DFT results

La2Pt4Al3Sn (space group P-4m2, No. 115), aluminum-site zinc (4-fold site), x_Zn = 6.67% by DFT (r2SCAN) -> D(E) averaged from about 0.4 eV below to about 0.4 eV above EF 0.550 states/eV per atom
Ta4VMo (space group I4/mmm, No. 139) by optB88-vdW -> D(E) averaged from about 0.4 eV below to about 0.4 eV above EF 1.265 states/eV per atom